Computed values

crystal, symmetry, system, theory, remark, result
ordered AlAs0.25P0.75, Pm-3m, -, GGA-PBEsol, -, density 3.472 g cm⁻³; average nearest-neighbour interatomic distance 2.545 Å; a 5.090 Å; average nearest-neighbor distance around As (CN = 6) 2.545 Å; average nearest-neighbor distance around P (CN = 6) 2.545 Å
Ta2NbC3, P-62m, "(10-11) surface, 5.0 Å film", optB88-vdW, doubtful: it includes the strain energy of another functional's geometry, E_surf 2.38 J/m²